## trigonal In2Ga3AuBi6 (No. 156)
PET-OMAD-S (machine-learned potential) results
isotropic shear modulus μ (Hill approximation): 10.02 GPa
polycrystalline Young's modulus (Hill): 27.69 GPa
elastic modulus C11: 53.62 GPa
elastic modulus C12: 28.66 GPa
elastic modulus C13: 31.91 GPa
elastic modulus C33: 61.09 GPa

## tetragonal cadmium indium selenide (No. 121), (001) plane strained biaxially by +2.4%, remaining dimensions unchanged
HSE06@PBE results
calculated electronic band gap: 1.5 eV
experiment: unstrained CdIn2Se4 (α): band gap = 1.61 eV (83 K, indirect, unpolarized, photoconductivity)

## cubic VCoSi (No. 216), -1% (001) biaxial strain
r2SCAN meta-GGA results
remark: doubtful
electron effective mass: 0.34 m_0

## Cu2SnS3 (Cm), Imm2 order
r2SCAN meta-GGA results
volumetric mass density: 4.739 g/cm^3
⟨d_NN⟩: 2.317 Å
experiment: Cu2SnS3 (cubic, F-43m): density = 4.69 g/cm³ (X-ray density from lattice parameters)